Computed values

Task: estimate the LDA result for La substituting for Ba in BaMnAl3 (space group Pm-3m) (1 in 8) (remark: doubtful).
Answer: DOS near E$_{F}$ (about ±0.4 eV) 0.431 states/eV per atom

Task: estimate the HISS+SOC result for the point defect Va$_{S}^{×}$ (next to 2 Sn and 1 Ti) in a sheet of TiSn$_{2}$TaS$_{8}$ (36 atoms per supercell).
Answer: DOS near E$_{F}$ (about ±0.4 eV) 0.088 states/eV per atom

Q: What does r²SCAN give for Zn substituting for Mg (next to 4 Au, 4 Ir and 6 Mg) in Mg3IrAu2 (space group P4/mmm) (1 in 12)?
A: The DOS near E$_{F}$ (about ±0.4 eV) is 0.273 states/eV per atom.

Q: What does PBEsol give for NaIrPb$_{2}$O$_{6}$ (space group R3)?
A: The DOS near E$_{F}$ (about ±0.4 eV) is 0.387 states/eV per atom.